Calculated properties

* Li4Ga4Si3Ge (P-43m): DFT (PBEsol) volume per atom 17 A^3/atom
* WMoSe4 (Pmmn), freestanding sheet, 2-layer: rev-vdW-DF2 VBM depth below vacuum 5.3 eV